Simulation summary

formula, space group, system, theory, remark, result
θ-Al2O3, C2/m, "Mg on Al's site next to Mg on Al's site, charge +1, spin 3/2, on the Al site with 4 O at a mean 1.77 Å and the Al site with 6 O at a mean 1.93 Å, about C1 symmetry, nucleus: O with 1 Al at 1.88 Å and 2 Mg at 1.91 to 2.06 Å, with the most spin", HSE, -, p-orbital spin population in the atom's PAW sphere 0.679 electrons
bare (0001)-oriented β-Si₃N₄ surface, -, "surface Si atom (bonded to 3 N, and to F of the adsorbate; 0.2 Å below the adsorbate-free surface's top heavy atom; one of 2 alike) beside reacted F2 (split into 2 × F (on Si)), coverage 0.67 per nm²", HSE06 ΔSCF on r2SCAN+rVV10 geometries, "its lab check passed, but had no case like this; the surface is metastable, as it has a lower form; other products may be lower", "Si 2p3/2 core ionization energy (relative to the vacuum level of the surface with no adsorbate, calibrated using one experimental peak) 107.28 eV; Si 2p3/2 core-level shift with respect to the substrate line 0.47 eV"
reaction Sc(N(CH3)2)3* → Sc(CH3NCH2)(N(CH3)2)2* + H* on Al/Sc-terminated Al3Sc(111) precovered with 3.4 CH3CH(CH2)CH3 per nm², -, 2.03 nm² cell, RPBE//rev-vdW-DF2, "the reactant is unbound in this method, so this means little", activation barrier relative to the adsorbed reactant 4.44 eV
the gas-phase insertion MoO2Br2 + SiHCl → MoO2(SiHBrCl)Br, -, -, transition-state theory with Eckart tunneling on r2SCAN-D4//ωB97X-D3(BJ), "the same calculation in ωB97M-V missed its lab check on rates; in ωB97M-V at 300 °C it's limited by collisions, so only an upper bound; overstated, as the saddle lies below the reactants; may be far slower at low pressure", log10 of the high-pressure-limit rate constant (cm³ molecule⁻¹ s⁻¹) at 100 °C -9.5; log10 of the high-pressure-limit rate constant (cm³ molecule⁻¹ s⁻¹) at 200 °C -9.5; log10 of the high-pressure-limit rate constant (cm³ molecule⁻¹ s⁻¹) at 300 °C -9.4; log10 of the high-pressure-limit rate constant (cm³ molecule⁻¹ s⁻¹) at 400 °C -9.4
gas-phase protolysis MoO2(acac)2 + HI → MoO2(acac)I + Hacac, -, "Hacac: acetylacetone (enol), acac: acetylacetonate", transition-state theory with Eckart tunneling on PBE0-D3(BJ)//ωB97X-D3(BJ), the same calculation in ωB97M-V missed its lab check on rates, log10 of the high-pressure-limit rate constant (cm³ molecule⁻¹ s⁻¹) at 100 °C -19.9; log10 of the high-pressure-limit rate constant (cm³ molecule⁻¹ s⁻¹) at 200 °C -18.7; log10 of the high-pressure-limit rate constant (cm³ molecule⁻¹ s⁻¹) at 300 °C -17.9; log10 of the high-pressure-limit rate constant (cm³ molecule⁻¹ s⁻¹) at 400 °C -17.3
zircon (ZrSiO₄), -, point defect Nᵢ, HSE, a lower state may be missing; the guest may have taken a host atom's site; the host's gap may be too narrow; this method missed its lab check, transition level (-/3-) above E_v 4.45 eV; transition level (-/3-) below E_c 2.01 eV
diamond-cubic Ge, Fd-3m, "Cd on Ge's site, at the measured lattice, charge -1, spin 1/2, about Cs symmetry, nucleus: Ge with 4 Ge at 2.44 to 2.46 Å, 6.25 Å from the atom with the most spin, mean of 2 alike", DD-PBE0 on HSE06 geometries, probably depends on the cell's size; sensitive to the k-mesh; the isotropic part lacks core polarization, a_iso(⁷³Ge) -2.58 MHz; anisotropic ⁷³Ge hyperfine coupling constant b (A∥ = a + 2b) -1.64 MHz
"As dangling bond (backed by one As, one Ga and one In) with added S near the interface of Al₂O₃ on As-terminated In₀.₅Ga₀.₅As(001)", -, "0.9 Å into the In0.5Ga0.5As from interface 1, the upper As-terminated (001) face of In0.5Ga0.5As against Al2O3", HSE, one site in one model; the passivant also bonds to other atoms, "net spin moment of the cell at charge -1 0.00 Bohr magnetons; S–As bond length, the shortest bond of the S atom, in charge state -1 2.270 Å; IAO partial charge on S (charge state -1) -0.30 e"
WC, P6̄m2, one N atom captured by the C monovacancy, r²SCAN, not checked against measurements, log10 of the vacancy concentration per host atom required to trap 50% of the N at 100 °C -103.3; log10 of the vacancy concentration per host atom required to trap 50% of the N at 400 °C -57.5; log10 of the vacancy concentration per host atom required to trap 50% of the N at 800 °C -36.2
amorphous Ga₂O₃ (a-Ga₂O₃), -, "Ga atom (neighbours O at 1.86, 1.87, 1.88 and 1.98 Å; H at 1.97 Å; nearest metal Ga at 2.91 Å; 1.97 Å from the defect) at an O vacancy holding one H (charge 0; as H on metal; the missing O was bonded to 3 Ga; nearest metals Ga at 1.5 Å, Ga at 1.7 Å, Ga at 2.7 Å, Ga at 2.8 Å and Ga at 3.4 Å)", r²SCAN, not checked against measurements; a learned potential made the glass; this method's Ga and In couplings were 30 to 70% too small in two measured radicals; the isotropic part lacks core polarization; this form is never the stable one in HSE06, Ga-69 isotropic HFCC 207 MHz; smallest-magnitude principal component of the ⁶⁹Ga HFC tensor 195 MHz; intermediate-magnitude principal value of the ⁶⁹Ga hyperfine tensor 198 MHz; principal ⁶⁹Ga HFCC (largest in magnitude) 227 MHz
bilayer of α-In2Se3-type Al2Te3 (fourfold side down) in AbBcA CaAbC stacking, -, "sites lettered from the bottom, anions in capitals", r2SCAN+rVV10, "not checked against measurements; rough, as the gap is nearly or fully closed", E_v relative to the top-surface vacuum level (maximum at k = 0.26 × ΓM from Γ) -5.858 eV; layer 1 contribution to the VBM (layers counted from the bottom) 0.00 %; layer 2 contribution to the VBM (layers counted from the bottom) 100 %; conduction band minimum at M relative to the top vacuum level -5.813 eV; contribution of layer 1 from the bottom to the conduction band minimum 98 %; contribution of layer 2 from the bottom to the conduction band minimum 2 %
Mo((CH₃)₃CN)2(N(CH₃)₂)2* → Mo((CH₃)₃CN)2(CH₃NCH₂)(N(CH₃)₂)* + H* on Mo(321) at an Al precoverage of 5.4 nm⁻², -, 1.67 nm² cell, harmonic transition-state theory on r2SCAN+rVV10//rev-vdW-DF2, "the same calculation in rev-vdW-DF2 missed its lab check on clean surfaces' barriers; may be too fast, as any rise to the separated fragments isn't counted", "log10(k_1/s⁻¹), forward step, T = 200 °C 9.6; log10(k_1/s⁻¹), forward step, T = 300 °C 10.3; log10(k_1/s⁻¹), forward step, T = 400 °C 10.8; log10 of the probability of reaction per surface impingement from the gas at 300 °C 0.0"
wurtzite AlN, -, "point defect Ca_Al, charge +1, spin 1, about Cs symmetry, nucleus: Al with 4 N at 1.85 to 1.94 Å, 1.94 Å from the atom with the most spin, mean of 2 alike", DD-PBE0 on HSE06 geometries, the isotropic part lacks core polarization, ²⁷Al Fermi contact coupling A_iso -11.1 MHz; b(²⁷Al) = (A_∥ − A_iso)/2 0.48 MHz
Re_3/ML-MoSe₂ (ML = monolayer), -, "lowest form found, unreacted with the surface", r2SCAN+rVV10, this method missed its lab check; rests on an intact structure that is metastable against reacting with the surface, binding energy per atom relative to isolated adatoms (positive = bound) 2.22 eV; detachment energy of one atom to an isolated adatom 3.65 eV; energy per atom above the bulk-metal reference 4.45 eV; cluster binding energy per atom with respect to atoms in vacuum (> 0 if bound) 3.51 eV
GaAs, F4̄3m, "N substituting for As at an extrinsic stacking fault (ESF) on (111), charge 0", HSE06 on r2SCAN geometries (VASP), not checked against measurements, "segregation energy at the site closest to the fault plane (negative = bound) 0.015 eV; segregation energy E_seg on the site near the fault with the lowest r2SCAN energy, which this method does not place lowest, negative when bound 0.009 eV"
"amorphous multicomponent oxide with In, Ga and Zn cations in a mole ratio of 1:2:1", -, "O atom (bonded to 1 In and 2 Ga; 2.82 Å from the defect) at an O vacancy (charge +2; the missing O was bonded to 1 In, 1 Ga and 1 Zn; nearest metals Ga at 1.9 Å, Zn at 2.1 Å, In at 3.0 Å, In at 3.1 Å and In at 3.4 Å)", HSE06 on r2SCAN geometries, such values missed their lab check; a learned potential made the glass; the structure isn't a minimum in HSE06; includes a lasting rearrangement of the glass, NQCC C_Q for ¹⁷O 6.02 MHz
gas-phase ReCl₅···Zn(C₂H₅)₂ adduct formed prior to ligand exchange to Re(C₂H₅)Cl₄ and Zn(C₂H₅)Cl, -, triplet, ωB97X-D3(BJ), -, S − S(separated reactants) at 298 K and 1 bar -168.9 J/(mol K); q_Hirshfeld (first reactant fragment) 0.17 e; summed atomic spin populations Σρ_spin of the reactant 1 fragment 1.98
the reaction NH2N* → NH2* + N* on Ir(100), -, -, harmonic transition-state theory on optB88-vdW//rev-vdW-DF2, the same calculation in rev-vdW-DF2 missed its lab check on barriers, "log10(k_1/s⁻¹), forward step, T = 200 °C 7.0; log10(k_1/s⁻¹), forward step, T = 300 °C 7.9; log10(k_1/s⁻¹), forward step, T = 400 °C 8.5; log10(k_rev/s⁻¹) at 300 °C, per site at unit coverages -2.0"
Ta, P42/mnm, "Ag on Ta's site, the lowest of the inequivalent sites", PBEsol on r2SCAN geometries, not checked against measurements, heat of solution of Ag from bulk silver 0.55 eV
the reaction COOH* → CO* + OH* on Al-terminated Ni2Al3(10-11), -, -, RPBE//rev-vdW-DF2, not checked against measurements, reaction energy at infinite separation of the adsorbed species -0.71 eV
amorphous oxide of In and Ga in the atomic ratio 1:5, -, "O atom (neighbours Ga at 1.85 Å (which has 4 O), Ga at 1.90 Å (4 O), Ga at 1.92 Å (5 O); 3.09 Å from the defect) at an O vacancy holding one H (charge -1; as H on metal; the missing O was bonded to 3 Ga; nearest metals Ga at 1.8 Å, Ga at 1.8 Å, Ga at 2.6 Å, Ga at 3.4 Å and Ga at 3.5 Å)", LAK on r2SCAN geometries, "such values missed their lab check; a learned potential made the glass; metals trap two of the electrons, and in HSE06 such forms are almost never as stable as charge +1; includes a lasting rearrangement of the glass", NQCC C_Q for ¹⁷O -3.66 MHz; EFG tensor asymmetry 0.80
the reaction Hf(NH3)I4* → HfI4* + NH3* on Hf/N-terminated HfN(100), -, -, harmonic transition-state theory on r2SCAN+rVV10//rev-vdW-DF2, "the same calculation in rev-vdW-DF2 missed its lab check on barriers; only an estimate, as no saddle converged", "log10(k_1/s⁻¹), forward step, T = 200 °C 4.1; log10(k_1/s⁻¹), forward step, T = 300 °C 5.9; log10(k_1/s⁻¹), forward step, T = 400 °C 7.2; log10(k_rev/s⁻¹) at 300 °C, per site at unit coverages 5.1"
the reaction Si3H8* → SiH3SiHSiH3* + H* on Si-terminated NiSi2(111) precovered with 1.7 PF3 per nm², -, 1.15 nm² cell, r2SCAN+rVV10//rev-vdW-DF2, the same calculation in rev-vdW-DF2 missed its lab check on clean surfaces' barriers, activation barrier relative to the adsorbed reactant 0.56 eV; TS energy vs. gas-phase reactant 0.00 eV
gaseous Sc(OMe)2, -, name: dimethoxoscandium, G0W0@ωB97X-D3(BJ)//ωB97X-D3(BJ), not checked against measurements, "BE of occupied level 1 (levels counted from the highest, degeneracies grouped) 5.9 eV; BE of occupied level 2 (levels counted from the highest, degeneracies grouped) 10.4 eV; BE of occupied level 3 (levels counted from the highest, degeneracies grouped) 10.5 eV; BE of occupied level 4 (levels counted from the highest, degeneracies grouped) 14.5 eV; BE of occupied level 5 (levels counted from the highest, degeneracies grouped) 15.2 eV; BE of occupied level 6 (levels counted from the highest, degeneracies grouped) 15.2 eV"
reaction Ru(CO)4* → Ru(CO)3* + CO* on Ru/Si-terminated CsCl-type RuSi(110) precovered with 4.1 CO per nm², -, 0.97 nm² cell, RPBE//rev-vdW-DF2, "it may split as it lands; the barrier may be too high, as the path starts above the reactants' lowest state; the saddle has no imaginary mode on a rigid slab", activation barrier relative to the adsorbed reactant 0.26 eV
amorphous In-Ga-Zn oxide (In:Ga:Zn = 2:3:1), -, "O atom (bonded to 2 In and 2 Ga; 3.06 Å from the defect) at interstitial H (charge -1; as a hydroxyl; nearest metals Zn at 2.2 Å, In at 2.4 Å, In at 2.6 Å, In at 2.8 Å and Ga at 3.3 Å)", r²SCAN, "not checked against measurements; a learned potential made the glass; metals trap two of the electrons, and in HSE06 such forms are almost never as stable as charge +1; without the cell's charged background, about 0.2 eV higher per unit of positive charge; with the core hole its sign may differ", initial-state chemical shift of the O 1s binding energy from its mean in the defect-free film 0.10 eV; initial-state O 1s core-level shift (CLS) from the same atom's binding energy in the pristine structure 0.12 eV
amorphous oxide of In and Zn in the atomic ratio 1:1, -, "In atom (with a share of the trapped electrons; neighbours O at 2.14, 2.15 and 2.21 Å; nearest metal Zn at 2.75 Å; 3.14 Å from the defect) at interstitial H (charge -1; as a hydroxyl; nearest metals Zn at 2.5 Å, Zn at 2.7 Å, In at 2.8 Å, In at 2.8 Å and In at 3.0 Å)", LAK ΔSCF on r2SCAN geometries, "not checked against measurements; a learned potential made the glass; it may ionize in a larger cell; metals trap two of the electrons, and in HSE06 such forms are almost never as stable as charge +1; without the cell's charged background, about 0.2 eV higher per unit of positive charge", ΔBE(In 3d) relative to the In mean in the defect-free film -0.12 eV
O vacancy with added N near the amorphous HfO₂/amorphous SiO₂ interface, -, 2.7 Å into the amorphous HfO2 from interface 1, r²SCAN, one site in one model; the same calculation in HSE06 missed its lab check, thermodynamic transition level ε(+1/-1) relative to the valence band maximum of amorphous HfO₂ 1.41 eV
4H-SiC, P63mc, "B on Si's site next to vanadium (V, which isn't a vacancy) on Si's site, in its lowest form at each charge", r²SCAN, the pair may not be bound; not checked against measurements, double acceptor level (-/2-) above E_v 2.23 eV; pressure derivative of the (-1/-2) level position above the valence-band maximum 16 meV/GPa; rate of change with pressure of E_C − E_T for the (-1/-2) level -13 meV/GPa
TaN, P6̄2m, "point defect Sᵢ, most stable site, S takes a site of N and pushes that atom out, S next to 5 Ta and 6 N, host N displaced off the lattice sites", r²SCAN, "rough, from a coarse k-mesh", relaxation volume 16.5 Å3
VSi2, P6222, "randomly placed interstitial O atoms, 3.2 per 100 lattice sites, begun with parallel moments", r2SCAN on PBEsol geometries, the interstitials may not be on their most stable site; this functional tends to overestimate metals' moments, mean absolute local magnetic moment 0.04 Bohr magnetons; maximum absolute atomic magnetic moment 0.83 Bohr magnetons
amorphous In-Ga-Zn oxide (In:Ga:Zn = 4:2:3), -, "In atom (bonded to 6 O; 3.76 Å from the defect) at an O vacancy holding one H (charge -1; as H on metal; the missing O was bonded to 2 In and 1 Ga; nearest metals In at 1.8 Å, In at 1.8 Å, Ga at 2.1 Å, In at 3.1 Å and Ga at 3.2 Å)", LAK on r2SCAN geometries, "such values missed their lab check, which had only other elements; a learned potential made the glass; it may ionize in a larger cell; metals trap two of the electrons, and in HSE06 such forms are almost never as stable as charge +1", nuclear quadrupole interaction constant C_Q(¹¹⁵In) -122 MHz